Computed values

orthorhombic YbAlO3 was studied in DFT (r2SCAN), where its shear modulus equals 126 GPa, its Young modulus equals 316 GPa, its ν equals 0.26, its density equals 8.27 g cm⁻³, its bulk modulus of elasticity equals 217 GPa and its elastic anisotropy index Aᵁ equals 0.23.
Within r2SCAN+U, NaTl2Ni2F7 (I4/mmm, #139) is found to have a heat of formation of -2.29 eV atom⁻¹.
Within DFT (r2SCAN), Fe6Ga2C (P4/mmm, #123) is found to have a R at λ = 450 nm of 46 %, a R at λ = 550 nm of 49 %, a R at λ = 633 nm of 53 % and a R at λ = 650 nm of 54 %.
Within DFT (r2SCAN), Ba2CuO4 (I4/mmm) is found to have a hyperbolic spectral bandwidth Δ(ħω) of 0.72 eV and a mean interband ε″ (800–2500 nm) of 5.4.
Ba2Y2Ge4O13 (C2/c) was studied in hybrid DFT (HSE06), where its theoretical minimum direct band gap equals 5.50 eV and its theoretical electronic band gap E_g with SOC included equals 5.50 eV.
Within DFT (r2SCAN), LaPt2SbAs (P4/nmm) is found to have a main component V_zz of the EFG tensor at La of -4.20 ×10²¹ V/m², a lanthanum electric field gradient (EFG) asymmetry parameter of 0.00, a La NQCC (absolute value) of 20.9 MHz, a highest nuclear quadrupole resonance frequency of lanthanum of 4.48 MHz, a main component V_zz of the EFG tensor at Sb of 0.74 ×10²¹ V/m² and an antimony electric field gradient (EFG) asymmetry parameter of 0.00.
Within DFT (r2SCAN), Y5ScAl6 (Immm, #71) is found to have a C11 of 142 GPa, a C12 of 58.8 GPa, a C13 of 1.4 GPa, a C22 of 91.3 GPa, a C23 of 56.2 GPa and a C33 of 146 GPa.
TaNiSi (P21/m) was studied in DFT (r2SCAN), where its bulk resistivity times mean free path along the axis where the product is largest equals 45.7 ×10⁻¹⁶ Ω m².
Within DFT (r2SCAN), BaH2Te2O8 (P2_1/c, #14) is found to have a CB effective mass m_e* at 16° from the a* direction of 0.50 mₑ and an electron effective mass perpendicular to that direction of 0.63 mₑ.
C25H25BrO5 (P1, #1) was studied in r2SCAN+rVV10, where its compression modulus equals 10 GPa.
La3NiZn (C2/m, #12) was studied in DFT (r2SCAN), where its mean Bader basin volume V_Bader of La equals 26.5 Å³, its mean Bader basin volume V_Bader of Ni equals 23.7 Å³ and its mean Bader basin volume V_Bader of Zn equals 27.0 Å³.
LiMg2ScS4 (P2/m, #10) was studied in hybrid DFT (HSE06), where its theoretical bandgap equals 2.40 eV.
Within DFT (r2SCAN), Ti2CoRh (P4/mmm, #123) is found to have a mean Bader charge on titanium atoms of 1.37 e, a mean Bader charge on cobalt atoms of -1.24 e and a mean Bader charge on rhodium atoms of -1.51 e.
PaS2Cl (Cmcm, #63) was studied in r2SCAN + spin-orbit coupling, where its energy separation of the spin-split valence bands equals 0.00 meV, its k-linear spin-splitting coefficient of the valence band equals 0.00 eV Å, its conduction-band spin splitting equals 0.00 meV and its linear spin-splitting coefficient of the conduction band equals 0.00 eV Å.
Ba2CoO4 (P21/c) was studied in r2SCAN+U, where its C44 equals 33.2 GPa, its C55 equals 25.0 GPa, its C66 equals 35.8 GPa, its C15 equals -13.5 GPa, its C25 equals -4.2 GPa and its C35 equals -1.3 GPa.
KSbTe2S6 (R3, #146) was studied in r2SCAN+rVV10, where its K 3p PDOS per atom integrated over occupied states equals 6.0, its K 3p-band center vs. VBM (occupied states) equals -13.15 eV, its Sb 5s PDOS per atom integrated over occupied states equals 1.9, its Sb 5s-band center vs. VBM (occupied states) equals -8.03 eV, its Sb 5p PDOS per atom integrated over occupied states equals 2.3 and its Te 5s PDOS per atom integrated over occupied states equals 1.8.